Formula; Space group; System; Method; Result; lab value
Al2 Ga1 In1 Mg2 O8; Cm; -; BEEF-vdW; "onset of strong absorption (10 per μm) 4.412 eV; reflectance at 589 nm 9.646 %; refractive index at 589 nm 1.901; extinction coefficient at 589 nm 0.000; refractive index at 193 nm 2.076; extinction coefficient at 193 nm 0.424"; -
Mg1 O4 S1; F-43m; -; SCAN0; "onset of strong absorption (10 per μm) 10.98 eV; reflectance at 589 nm 1.999 %; refractive index at 589 nm 1.329; extinction coefficient at 589 nm 0.000; refractive index at 193 nm 1.383; extinction coefficient at 193 nm 0.000"; Mg1 O4 S1 (orthorhombic): refractive index 1.56 (at 589 nm, 298 K)
Ag2 Ca1 Ge1 S4; I222; -; EV93; "onset of strong absorption (10 per μm) 2.939 eV; reflectance at 589 nm 21.82 %; refractive index at 589 nm 2.753; extinction coefficient at 589 nm 0.021; refractive index at 193 nm 2.142; extinction coefficient at 193 nm 1.673"; -
Al3GaTeSeS2; Cm; -; rev-vdW-DF2; "onset of strong absorption (10 per μm) 2.594 eV; reflectance at 589 nm 28.30 %; refractive index at 589 nm 3.269; extinction coefficient at 589 nm 0.110; refractive index at 193 nm 1.588; extinction coefficient at 193 nm 2.406"; -
Fe1 Ge2; P4_2/mnm; -; r2SCAN; "onset of strong absorption (10 per μm) 1.622 eV; reflectance at 589 nm 46.09 %; refractive index at 589 nm 4.968; extinction coefficient at 589 nm 1.114; refractive index at 193 nm 1.212; extinction coefficient at 193 nm 2.498"; -
Hg1 O7 V2 Zn1; C2; -; r2SCAN; "onset of strong absorption (10 per μm) 3.081 eV; refractive index at 589 nm 2.503; extinction coefficient at 589 nm 0.000; refractive index at 193 nm 1.812"; -
Bi1 Nb1 O6 Sr2; R3; neutral O_i defect, 30-atom supercell; TASK; "onset of strong absorption (10 per μm) 3.949 eV; reflectance at 589 nm 14.54 %; refractive index at 589 nm 2.231; extinction coefficient at 589 nm 0.056; refractive index at 193 nm 2.211; extinction coefficient at 193 nm 1.001"; -
Ba1 O9 Si4; P-6c2; -; r2SCAN; "onset of strong absorption (10 per μm) 7.682 eV; reflectance at 589 nm 6.269 %; refractive index at 589 nm 1.668; extinction coefficient at 589 nm 0.000; refractive index at 193 nm 1.893; extinction coefficient at 193 nm 0.017"; -
Al1 Ga1 S1 Se1 Te1; Cc; -; HSE06; "onset of strong absorption (10 per μm) 3.552 eV; reflectance at 589 nm 18.54 %; refractive index at 589 nm 2.512; extinction coefficient at 589 nm 0.000; refractive index at 193 nm 2.518; extinction coefficient at 193 nm 2.065"; -
Al2Ga2TeSeS2; Cm; -; r2SCAN+rVV10; "onset of strong absorption (10 per μm) 2.937 eV; reflectance at 589 nm 24.20 %; refractive index at 589 nm 2.935; extinction coefficient at 589 nm 0.045; refractive index at 193 nm 1.930; extinction coefficient at 193 nm 2.493"; -
Ag2B2SSe3; P1; -; M08-HX; "onset of strong absorption (10 per μm) 5.471 eV; reflectance at 589 nm 17.91 %; refractive index at 589 nm 2.468; extinction coefficient at 589 nm 0.000; refractive index at 193 nm 3.610; extinction coefficient at 193 nm 1.173"; -
In2 Li1 Mg4 Na1 Se8; Pm; -; B3PW91; "onset of strong absorption (10 per μm) 3.793 eV; reflectance at 589 nm 14.68 %; refractive index at 589 nm 2.242; extinction coefficient at 589 nm 0.000; refractive index at 193 nm 2.742; extinction coefficient at 193 nm 1.219"; -